First-principles data

crystal & symmetry & case & functional & remark & result & experiment \\
\hline
Rh₂MnIn & P4/mmm & spins parallel & HSE06 & - & calculated E_gap 0.0 eV & - \\
USn₃ & P4/mmm & +3% biaxial strain in the (110) plane & PBEsol & - & ε⊥ (normal to the (110) plane) -1.629 % & - \\
Hf₄ZrSnN₈ & Amm2 & +1.2% uniaxial strain along [010] & HSE06 & - & calculated E_gap 1.0 eV & - \\
SrCuS₂ & Cmcm & - & N12 & doubtful: it includes the strain energy of another functional's geometry & formation energy from the elements -1.0 eV per atom & - \\
Fe2CoNi & I4/mmm & - & PBEsol+DMFT & - & max. long-lived d moment (PM state) 1.851 μB; largest equal-time local magnetic moment of any d shell 2.392 μB & - \\
MnS₂ (manganese disulphide) & Fmm2 & - & HSE06+D3(BJ) & - & largest atomic spin magnetic moment 3.286 μB & MnS2 (Pa-3): ordered moment = 5 μB (for Mn, 4.2 K) \\
Ti2CoPd & P4/mmm & - & PBEsol & - & Debye temperature from elastic constants 339.4 K & - \\
Ca₂NiO₄ & I4/mmm & spins ferromagnetic & PBEsol & - & formation energy from the elements -2.1 eV per atom & - \\
ordered Hf₀.₂Zr₀.₈N & I4/mmm & - & LDA & - & calculated E_gap 0.0 eV & - \\
ordered Si₀.₂₅Ge₀.₇₅ & P4̄m2 & - & PBEsol & - & lowest optical-branch frequency at the BZ center (negative for an imaginary mode) 81.70 1/cm & - \\
Co₃Ir₂Si₅ & C2/m & - & LDA & doubtful: it includes the strain energy of another functional's geometry & formation energy from the elements -0.5 eV per atom & - \\
LiCu7O4 & C2/m & - & AM05 & - & average electron effective mass 2.17 m_0 & - \\
HfO₃ & Cmcm & - & MS0 & - & 50th-percentile optical transition energy 10.03 eV & - \\
ZrSn₂PtSe₈ & P2/m & at 2 GPa & HSE06+D3 & - & volume 24 A^3/atom & - \\
AgCN (silver(I) cyanide) & R3m & - & rev-vdW-DF2 & - & C44 -0.56 GPa & - \\
Mn₅Rh & Amm2 & - & r²SCAN & - & calculated E_gap 0.0 eV & - \\